DFT results

1. LaIrCuGa₅ (Imm2): r2SCAN meta-GGA field gradient Vzz (La) 10.3 ×10²¹ V/m², field gradient's asymmetry (La) 0.20, quadrupole coupling size (La) 51.2 MHz, highest NQR line (La) 10.9 MHz, field gradient Vzz (Cu) 1.35 ×10²¹ V/m², field gradient's asymmetry (Cu) 0.90
2. Ca₂Au₃Sn (Pmm2): r2SCAN meta-GGA absorption of a small sphere in water (400 to 700 nm) 23 μm²/μm³, absorption of a small sphere in water (700 to 1350 nm) 8.4 μm²/μm³
3. Ba₃AlHO₄ (Pnma): r2SCAN meta-GGA distance to the next valence band 0.00 eV
4. C₁₆H₄₀Br₆Mg₄O₅ (I4̄): r²SCAN+rVV10 mean Bader basin volume (Mg) 5.7 Å³, mean Bader basin volume (H) 6.8 Å³, mean Bader basin volume (C) 9.0 Å³, mean Bader basin volume (O) 13.5 Å³, mean Bader basin volume (Br) 40.6 Å³
5. PaSbH₂ (R3̄m): r2SCAN meta-GGA volume 14.8 Å³/atom
6. RaSn₃S₄ (Pm): r²SCAN + SOC valence spin splitting 7 meV, conduction spin splitting 56 meV
7. Cs₃SI (Pnma): r²SCAN+rVV10 field gradient Vzz (S) 1.06 ×10²¹ V/m², field gradient's asymmetry (S) 0.25, quadrupole coupling size (S) 1.77 MHz, highest NQR line (S) 0.895 MHz, field gradient Vzz (I) 2.44 ×10²¹ V/m², field gradient's asymmetry (I) 0.99
8. Sc5Pt6In (Immm): r2SCAN meta-GGA energy of formation -1.22 eV/atom
9. UAm₃O₇ (Cmcm): r²SCAN+U density 10.78 g/cm³
10. Zr6PdTe2 (P-62m): r2SCAN meta-GGA nearest neighbours (Zr–Pd) 2.70 Å, nearest neighbours (Zr–Te) 2.98 Å
11. GaHf₅S₈ (C2/m): r2SCAN meta-GGA interband ε2 (3 eV) 5.1, interband ε2 (5 eV) 5.9
12. Pt₆AuZn (P4/mmm): r2SCAN meta-GGA bulk modulus 237 GPa